Simulation summary

| Crystal | Space group | Case | Method | Remark | Result |
|---|---|---|---|---|---|
| Nb3Mo4 | R-3, no. 148 | - | r²SCAN+SOC | - | density of states within about 0.4 eV of the Fermi level 0.593 states/eV per atom |
| In4AsSb3 | Pm | neutral Sb interstitial, 32-atom cell, from the pure elements | BEEF-vdW | doubtful: it includes the strain energy of another functional's geometry | formation energy 2.38 eV |